Simulation summary

Formula, Space group, Theory, Unit-cell edge length a [Å], Cell length c [Å], Density [g/cc], Mean distance to the closest neighbouring atom [Å]
rhombohedral Al2SbP, R3m, DFT (PBEsol), 4.105, 20.25, 3.485, 2.450